Al$_{3}$In$_{3}$As$_{2}$Sb$_{4}$ (Cm), neutral V$_{\mathrm{Al}}$ defect (next to 2 As and 2 Sb), 36-atom supercell, referenced to the pure elements | DFT (PBEsol) (remark: doubtful: it relaxed to a cell whose proportions differ from the given one's by over 8%) | defect formation energy: 1.85 eV
Ti$_{5}$Se$_{8}$ (C2/m), neutral V$_{\mathrm{Se}}$ defect (site 1 of 3), 26-atom host supercell, Se-rich regime | rev-vdW-DF2 (remark: doubtful: it includes the strain energy of another functional's geometry) | defect formation energy: 3.54 eV
MoReS3Se (Cm), neutral Mo-on-Re antisite (next to 6 S), 24-atom cell, from the pure elements | PET-MAD-S 1.6 (machine-learned potential) (remark: doubtful: it includes the strain energy of another functional's geometry) | defect formation energy: -2.08 eV
Zr4NbCN4 (Cm), neutral C interstitial, 30-atom cell, from the pure elements | HSE06 hybrid DFT (remark: doubtful: it includes the strain energy of another functional's geometry) | defect formation energy: 4.07 eV
ZB indium phosphide, neutral V$_{\mathrm{P}}$ defect, 32-atom host supercell, In-rich regime | SevenNet-l3i5 (machine-learned potential) | defect formation energy: 1.72 eV
VW$_{2}$Ta$_{5}$C$_{8}$ (Cm), neutral Vac$_{\mathrm{C}}$ defect (next to 6 Ta), 48-atom supercell, referenced to the pure elements | PET-MAD-S 1.6 (machine-learned potential) | defect formation energy: 0.68 eV
Ti2NbMo5 (I4/mmm), neutral Mo-on-Nb antisite, 32-atom cell, from the pure elements | AM05 (remark: doubtful: it includes the strain energy of another functional's geometry) | defect formation energy: -0.02 eV
Pb8Sn2S5Se5 (P-1), neutral Sn-on-Pb antisite (site 4 of 4), 40-atom cell, from the pure elements | optB88-vdW (remark: doubtful: it includes the strain energy of another functional's geometry) | defect formation energy: 0.20 eV
Pt$_{3}$VSe$_{8}$ (P2/m), neutral Pt$_{\mathrm{Se}}$ defect (site 1 of 4), 24-atom supercell, referenced to the pure elements | rVV10 | defect formation energy: 1.14 eV
TiV5Sb2 (P-4m2), neutral Sb-on-Ti antisite, 32-atom cell, from the pure elements | SevenNet-l3i5 (machine-learned potential) | defect formation energy: 2.10 eV
Y4Co4Ga (C2/m), neutral Y vacancy (14-fold site), 27-atom cell, from the pure elements | DFT (PBEsol) | defect formation energy: 3.19 eV
RaB2SnO6 (R-3), neutral B interstitial, 40-atom cell, from the pure elements | DFT (PBEsol) (remark: doubtful: the cell's symmetry or starting geometry may have kept it from a lower structure) | defect formation energy: 6.87 eV